| Compound | Space group | Case | Method | Remark | Result |
|---|---|---|---|---|---|
| AlGaO3 | Cm | (001) plane strained biaxially by +2.25% | MACE-MPA-0 (machine-learned potential) | - | E(ε) − E(0) 11.33 meV per atom; avg. in-plane stress (+ = tension) 7.664 GPa |
| LaAgO2 | R-3m | -1% uniaxial strain along [0001] | DFT-PBEsol | - | E(ε) − E(0) 0.923 meV per atom; applied uniaxial stress (σ > 0 for tension) -1.472 GPa |
| Mo2ScCsO8 | P-3m1 | ε_[1-100] = +0.5%, uniaxial | DFT-r2SCAN | - | E(ε) − E(0) 0.104 meV per atom; applied uniaxial stress (σ > 0 for tension) 0.341 GPa |
| GaSc4N5 | C2/m | ε_biax = +2% in the (100) plane, all other strains zero | DFT-PBE | doubtful | E(ε) − E(0) 12.65 meV per atom |
| zinc-blende InAs | F-43m | +1.5% uniaxial strain along [111], other dimensions held | GFN1-xTB (tight binding) | - | E(ε) − E(0) 1.525 meV per atom; applied uniaxial stress (σ > 0 for tension) 1.163 GPa |
| NiRuGeSi | Pmn2_1 | ε_[100] = -2%, uniaxial | MACE-MPA-0 (machine-learned potential) | - | E(ε) − E(0) 1.966 meV per atom; applied uniaxial stress (σ > 0 for tension) -2.356 GPa |
| Hg2SSe | Cm | +0.8% biaxial strain in the (010) plane | Stillinger-Weber (force field) | - | E(ε) − E(0) 0.946 meV per atom; avg. in-plane stress (+ = tension) 0.711 GPa |
| LiAsF6 | R-3 | +1% biaxial strain in the (10-10) plane | DFT-PBE | - | E(ε) − E(0) -0.183 meV per atom; avg. in-plane stress (+ = tension) 0.496 GPa |